{"compound": "SiGe", "space_group": "P1", "system": "neutral Ge interstitial, 48-atom cell", "method": "GFN1-xTB (tight binding)", "calculated max. energy gap near EF [eV]": 0.314, "calculated energy gap between occupied and unoccupied states [eV]": 0.000, "expt.": "Si0.5Ge0.5 (alloy, amorphous): optical gap 1.43 eV (film, hydrogenated a-Si,Ge:H, about 50 at.% Ge, magnetron sputtered, Tauc plot)"}
{"compound": "triclinic SnTiGeSiO₈", "space_group": "P1", "method": "MACE-MPA-0 (machine-learned potential)", "remark": "doubtful: the cell and its end members may not have kept one structure", "energy of mixing ΔE_mix (reference states: Sn₂GeSiO₈ and Ti₂GeSiO₈, both in space group C2) [meV atom⁻¹]": -6.241}
{"compound": "BiSbTe3", "space_group": "R3m", "method": "PBE+D3", "remark": "doubtful: it includes the strain energy of another functional's geometry", "formation energy [eV/atom]": -0.2}
{"compound": "VWSeS₃", "system": "atomically thin sheet", "method": "r²SCAN", "formation energy [eV/atom]": -0.9}
{"compound": "rhombohedral AgCo", "space_group": "R-3m", "method": "GGA-PBEsol", "total magnetic moment per atom [μB/atom]": 0.9}
{"compound": "NaCl-type lithium hydride (1 1 0) surface", "system": "film 14.1 angstroms in thickness", "method": "GGA-PBEsol", "remark": "doubtful", "z_max − z_min of the slab's atomic positions [angstrom]": 12.71, "minimum atomic pair distance r_min [angstrom]": 1.896}
{"compound": "Al8AsP3Bi4", "space_group": "R3m", "method": "GGA-PBE", "mass per unit volume [g cm⁻³]": 4.715, "mean nearest-neighbour distance [angstrom]": 2.502, "lattice parameter along the a axis [angstrom]": 8.444, "length of lattice vector c [angstrom]": 20.87, "avg. distance from As to its 4 NNs [angstrom]": 2.548, "avg. distance from P to its 4 NNs [angstrom]": 2.485}
{"compound": "Cu₅Au", "system": "thin film exposing the (001) face, around 13 Å thick, {111} surface in the parent cubic setting", "method": "GGA-PBEsol", "electronic density of states near the Fermi level (within about 0.2 eV) [states/eV per atom]": 0.283}
{"compound": "tetragonal CoMnHf₂ (1 1 0) surface", "space_group": "P4/mmm", "system": "film 8.8 angstroms in thickness", "method": "GGA-PBEsol", "remark": "doubtful", "electronic density of states near the Fermi level (within about 0.2 eV) [states/eV per atom]": 1.223}
{"compound": "LaAgAl3", "space_group": "I4mm", "system": "(100) surface, 10.9 Å film", "method": "GGA-PBE", "vacuum work function [eV]": 3.9}
{"compound": "tetragonal InScN₂", "space_group": "P4/mmm", "system": "Se substitutional on N (next to 2 In and 4 Sc), site fraction 1/16", "method": "AM05", "remark": "doubtful: it includes the strain energy of another functional's geometry", "substitutional energy [eV]": 2.2}
{"compound": "Hf5N5O2", "space_group": "C2/m", "system": "neutral O vacancy, 36-atom cell, from the pure elements", "method": "SevenNet-l3i5 (machine-learned potential)", "ΔEf [eV]": 6.3}
{"compound": "monoclinic Ti₃HfN₄ (0 1 0) surface", "space_group": "C2/m", "system": "film 7.6 angstroms in thickness", "method": "MACE-MPA-0 (machine-learned potential)", "γ_surf [J m⁻²]": 2.5}
{"compound": "monoclinic VWNb₂O₈", "space_group": "P2/m", "method": "SevenNet-l3i5 (machine-learned potential)", "remark": "doubtful: it relaxed to a cell whose proportions differ from the given one's by over 8%", "volume per atom [A^3/atom]": 12}
{"compound": "monoclinic In₂Al₂BP₅", "space_group": "Cm", "method": "rSCAN", "remark": "doubtful: it includes the strain energy of another functional's geometry", "energy of mixing ΔE_mix (reference states: In₄BP₅ and Al₄BP₅, both in space group Cm) [meV atom⁻¹]": 7.447}
{"compound": "orthorhombic MoWSe₃Te", "space_group": "Pmn2₁", "method": "PBE+D3(BJ)", "hole conductivity effective mass (directional harmonic mean) [mₑ]": 1.115}